Q: What does LDA give for a neutral Nb-on-Zr antisite in Zr2Nb2C3 (R-3m) (28-atom cell, from the pure elements) (remark: doubtful: it includes the strain energy of another functional's geometry)?
A: The E_form is 0.49 eV.

Task: estimate the PET-MAD-S 1.6 (machine-learned potential) result for a neutral Te vacancy in Y2PTe (R-3m) (28-atom cell, from the pure elements).
Answer: E_form 3.71 eV